First-principles data

Crystal  Space group  System  Functional  Result
niobium disulphide (NbS2)  No. 166  at 0.5 GPa  BEEF-vdW  electronic density of states near the Fermi level (within about 0.2 eV) 0.638 states/eV per atom; mean carrier speed at the Fermi energy 4.095 10⁵ m/s
InNi3Sn2  No. 191  +3% biaxial strain in the (0001) plane, other dimensions held  r²SCAN  electronic density of states near the Fermi level (within about 0.2 eV) 0.375 states/eV per atom; total energy per atom referenced to zero strain 25.57 meV/atom; mean in-plane normal stress in the tension-positive convention 7.336 GPa
AlCuSSe  No. 9  -  mTASK  directionally averaged hole effective mass (harmonic mean) 0.804 m_e
AlGa4P2Sb3  No. 8  -  LDA  conduction-band effective mass 0.04 m_e